Calculated properties

When the (100) face of U$_2$Ir$_2$Sn in #127 (7.6 Å thin film) is calculated with DFT-r2SCAN (remark: doubtful), the E$_{surf}$ is 1.61 J/m^2.
We ran r2SCAN+D3(BJ) on ScBi$_2$SbTe$_6$ in #6 and found that its calculated band gap E$_g$ is 0.81 eV.
We ran r2SCAN+D3(BJ) on ordered Cu$_2$HgSn$_{0.5}$Ge$_{0.5}$S$_4$ in #38 (remark: doubtful: it includes the strain energy of another functional's geometry) and found that its enthalpy of formation is -0.42 eV/atom.
We ran DFT-r2SCAN on a neutral Pd-on-Mg antisite in MgPt$_6$Pd in #225 (32 atoms per supercell, pure elements as reference) (remark: doubtful) and found that its defect formation energy is 2.65 eV.
When a neutral Mg-on-Pb antisite (next to 3 S and 3 Se) in Mg$_2$Pb$_3$S$_4$Se in #12 (30 atoms per supercell, pure elements as reference) is calculated with DFT-PBEsol, the defect formation energy is -1.56 eV.
When the (010) surface of Li5ReN4 in Pmmn (6.7 Å film) is calculated with DFT-r2SCAN, the E$_{vac}$ − E$_{CBM}$ is 1.33 eV.
When Ba substituting for Ca (next to 6 Au and 2 Pd) in Ca$_6$PdAu$_5$ in #12 (1/18 substitution) is calculated with BEEF-vdW, the near-Fermi-level density of states (DOS, window half-width ≈ 0.4 eV) is 0.579 states/eV per atom.
When In$_4$Sn$_5$ in #139 is calculated with BEEF-vdW (remark: doubtful), the near-Fermi-level density of states (DOS, window half-width ≈ 0.4 eV) is 0.466 states/eV per atom.
When the (100) face of MgPt$_2$Si$_2$ in #12 (9.9 Å thin film) is calculated with r2SCAN-L (remark: doubtful: it includes the strain energy of another functional's geometry), the E$_{surf}$ is 1.25 J/m^2.
When Sc substituting for Zn in Zn2SiO4 in I-42d (1 in 8) is calculated with SOGGA, the substitutional energy is -2.73 eV.
We ran DFT-PBEsol on the (010) face of Ag$_2$V$_2$TiS$_6$ in #12 (9.9 Å thin film) and found that its near-Fermi-level density of states (DOS, window half-width ≈ 0.2 eV) is 0.416 states/eV per atom.
We ran DFT-PBEsol on the (010) face of BaCuBiTe$_3$ in #11 (8.8 Å thin film) and found that its E$_{vac}$ − E$_{CBM}$ is 3.35 eV.